Calculated properties

formula, space group, system, theory, result
chalcopyrite CdGeAs2, "I-42d, no. 122", "palladium dopant on a germanium site, 1 out of 8", PBEsol+DMFT, maximum PM-phase persistent d-shell moment 0.058 μB; maximum instantaneous local moment of a d shell 0.722 μB
AlCo(11-20) surface, "P3m1, no. 156", 5.3 Å thin film, PBEsol+DMFT, maximum PM-phase persistent d-shell moment 1.103 μB; maximum instantaneous local moment of a d shell 1.669 μB; m*/m_band 2.560